Simulation summary

Crystal	Symmetry	Method	B0 [GPa]
CaFe4As3	Pnma	DFT-r2SCAN	74
PbGe7	P-43m	r2SCAN+rVV10	63